ruthenium silicide (RuSi) (Pm-3m, cubic), vacancy-assisted iron migration, occupying the Ru lattice site, associated with a missing Ru atom
functional: r²SCAN
remark: not checked against measurements; an upper bound; activation energies built on it missed their lab check
migration barrier (in all three dimensions): 3.98 eV
top of the highest hop in which the guest moves (above the lowest guest-vacancy pair): 3.00 eV

titanium silicide (TiSi2) (Cmcm, orthorhombic), vacancy-assisted palladium migration, Ti-site substitution plus Ti vacancy, a < c < b cell convention
functional: PBEsol on r²SCAN geometries
remark: not checked against measurements; activation energies built on it missed their lab check
migration barrier (along [001]): 4.00 eV
upper bound on the migration barrier (within the (010) plane): 4.93 eV
upper bound on the migration barrier (in all three dimensions): 6.39 eV
top of the highest hop in which the guest moves (above the lowest guest-vacancy pair): 4.00 eV

diffusion of the interstitial O along the coincidence interface of tetragonal MoSi2(110) with N-terminated wurtzite AlN(000-1), commensurate 4:9 interface supercell, rotated 0.1°, AlN strained -2.8%/-3.1%
functional: r²SCAN
remark: this method missed its lab check; an idealized interface
migration barrier (along [-111]): 1.40 eV
migration barrier (in the plane, perpendicular to [-111]): 1.40 eV
migration barrier in the easiest direction minus the bulk's: 0.54 eV
migration barrier in the easiest direction minus the bulk's, plus the segregation energy: -4.01 eV

zirconium boride (ZrB2) (P6/mmm, hexagonal), Pd_i migration
functional: PBEsol on r²SCAN geometries
remark: not checked against measurements
migration barrier (within the (001) plane): 3.21 eV
upper bound on the migration barrier (in all three dimensions): 3.41 eV
energy of the true interstitial above the lowest form, where it takes a host atom's site: 2.87 eV
migration barrier as a true interstitial, never resting on a host atom's site: 0.35 eV

Ru2Al3 intermetallic (I4/mmm, tetragonal), vacancy-assisted antimony migration, from substitutional Sb on the Ru sublattice plus an Ru vacancy, the most stable pair having Sb on an Al site
functional: r²SCAN
remark: not checked against measurements; an upper bound; activation energies built on it missed their lab check
migration barrier (within the (001) plane): 3.96 eV
top of the highest hop in which the guest moves (above the lowest guest-vacancy pair): 2.91 eV

diffusion of the interstitial H along the coincidence interface of C54 TiSi2(001) with two sheets of graphene, matched at 1:4 surface cells, rotated by 0.1°, graphene strained by -2.8% and -3.4%, with a the shortest axis and c the longest
functional: rev-vdW-DF2
remark: the same calculation in r2SCAN missed its lab check; an idealized interface
migration barrier (along [110]): 0.76 eV
migration barrier (in the plane, perpendicular to [110]): 0.76 eV
migration barrier in the easiest direction minus the bulk's: 0.35 eV
migration barrier in the easiest direction minus the bulk's, plus the segregation energy: -0.33 eV

diffusion of the interstitial H along the coincidence interface of tetragonal WSi2(110) with Ta-terminated WC-type TaN(0001), commensurate 4:9 interface supercell, rotated 0.2°, TaN strained 3.1%/2.3%
functional: r²SCAN
remark: this method missed its lab check; an idealized interface
migration barrier (along [-111]): 0.74 eV
migration barrier (in the plane, perpendicular to [-111]): 0.74 eV
migration barrier in the easiest direction minus the bulk's: 0.43 eV
migration barrier in the easiest direction minus the bulk's, plus the segregation energy: -1.00 eV

AuAl2 (Fm-3m), Li migration by the vacancy mechanism, on Al's site, paired with a vacancy of Al
functional: r²SCAN
remark: not checked against measurements; activation energies built on it missed their lab check
migration barrier (in all three dimensions): 1.19 eV
top of the highest hop in which the guest moves (above the lowest guest-vacancy pair): 0.54 eV

diffusion of the pair of substitutional Ag and a vacancy on Si sites along the (112)[1-10] symmetric tilt grain boundary in C11b WSi2
functional: RPBE
remark: not checked against measurements
migration barrier (along [11-1]): 3.04 eV

ScAl intermetallic (Pm-3m, cubic), vacancy-assisted tin migration, occupying the Al lattice site, associated with a missing Al atom
functional: optB86b-vdW on r²SCAN geometries
remark: not checked against measurements; the whole cell distorts, so it may depend on the cell's size; an upper bound; activation energies built on it missed their lab check
migration barrier (in all three dimensions): 2.44 eV
top of the highest hop in which the guest moves (above the lowest guest-vacancy pair): 2.29 eV

iridium silicide (IrSi) (Pnma, orthorhombic), Pt_i migration, b is the shortest and c the longest lattice vector
functional: PBEsol on r²SCAN geometries
remark: not checked against measurements
migration barrier (along [010]): 1.48 eV
migration barrier (in all three dimensions): 2.43 eV
solution energy at the highest saddle (against bulk Pt): 3.32 eV
energy of the true interstitial above the lowest form, where it takes a host atom's site: 0.46 eV
migration barrier as a true interstitial, never resting on a host atom's site: 1.50 eV

Hf (P63/mmc, hexagonal), Pd_i migration
functional: optB86b-vdW on r²SCAN geometries
remark: not checked against measurements; activation energies built on it missed their lab check
migration barrier (within the (001) plane): 0.03 eV
migration barrier (in all three dimensions): 0.10 eV

diffusion of the pair of substitutional Ru and a vacancy on Ni sites along the Σ3 (111)[1-10] symmetric tilt grain boundary in CsCl-type NiAl
functional: GGA-PBEsol
remark: not checked against measurements; a lower path may exist
migration barrier (along [1-10]): 3.06 eV
migration barrier (along [11-2]): 3.06 eV
migration barrier in the easiest direction minus the bulk's: -0.33 eV
migration barrier in the easiest direction minus the bulk's, plus the segregation energy: -0.64 eV

niobium nitride (NbN) (P-6m2, hexagonal), vacancy-assisted silver migration, occupying the Nb lattice site, associated with a missing Nb atom
functional: r²SCAN
remark: not checked against measurements; activation energies built on it missed their lab check
migration barrier (within the (001) plane): 2.67 eV
upper bound on the migration barrier (in all three dimensions): 3.80 eV
top of the highest hop in which the guest moves (above the lowest guest-vacancy pair): 1.41 eV

CNTi2 (I41/amd, tetragonal), Re_i migration, ordered alloy
functional: PBEsol on r²SCAN geometries
remark: not checked against measurements
migration barrier (along [100]): 1.24 eV
migration barrier (in all three dimensions): 1.45 eV
solution energy at the highest saddle (against bulk Re): 11.26 eV

diffusion of the pair of substitutional Mg and a vacancy on Si sites in bulk fluorite NiSi2
functional: r²SCAN
remark: not checked against measurements
migration barrier: 1.38 eV

diffusion of the pair of substitutional P and a vacancy on Al sites along the Σ11 (113)[1-10] symmetric tilt grain boundary in L12 Al3Sc
functional: r²SCAN
remark: not checked against measurements; a lower path may exist
migration barrier (along [1-10]): 1.45 eV
migration barrier (along [33-2]): 1.58 eV
migration barrier in the easiest direction minus the bulk's: 0.16 eV
migration barrier in the easiest direction minus the bulk's, plus the segregation energy: -0.49 eV

bcc W, diffusion of the Ta_W-V_W complex, path: the lowest for long-range travel
functional: r²SCAN
migration barrier: 1.89 eV

zirconium nitride (ZrN) (Fm-3m, cubic), vacancy-assisted cadmium migration, occupying the N lattice site, associated with a missing N atom
functional: r²SCAN
remark: not checked against measurements; activation energies built on it missed their lab check
migration barrier (in all three dimensions): 3.34 eV
top of the highest hop in which the guest moves (above the lowest guest-vacancy pair): 2.38 eV

diffusion of the pair of substitutional P and a vacancy on Cu sites along the Σ5 (310)[001] symmetric tilt grain boundary in θ-CuAl2
functional: r²SCAN
remark: not checked against measurements; a path might leave an antisite behind; a lower path may exist
migration barrier (along [1-30]): 2.45 eV
migration barrier in the easiest direction minus the bulk's: 0.11 eV
migration barrier in the easiest direction minus the bulk's, plus the segregation energy: -0.55 eV

zircon (O4SiZr), C_i migration, path: the lowest for long-range travel along one line, charge -2
functional: HSE
remark: not checked against measurements
migration barrier: 1.75 eV

Nb (Im-3m, cubic), vacancy-assisted scandium migration, occupying the Nb lattice site, associated with a missing Nb atom
functional: PBEsol on r²SCAN geometries
remark: not checked against measurements
migration barrier (in all three dimensions): 0.69 eV
top of the highest hop in which the guest moves (above the lowest guest-vacancy pair): 0.25 eV
solute-vacancy binding energy (positive if they attract): 0.51 eV

tantalum nitride (TaN) (P-62m, hexagonal), vacancy-assisted cadmium migration, occupying the Ta lattice site, associated with a missing Ta atom
functional: optB86b-vdW on r²SCAN geometries
remark: not checked against measurements; activation energies built on it missed their lab check
migration barrier (within the (001) plane): 4.67 eV
upper bound on the migration barrier (in all three dimensions): 5.18 eV
top of the highest hop in which the guest moves (above the lowest guest-vacancy pair): 1.15 eV

titanium aluminum carbide (Ti2AlC) (P63/mmc, hexagonal), Sn_i migration
functional: PBEsol on r²SCAN geometries
remark: not checked against measurements
migration barrier (within the (001) plane): 1.12 eV
upper bound on the migration barrier (in all three dimensions): 9.57 eV
solution energy at the highest saddle (against bulk Sn): 1.33 eV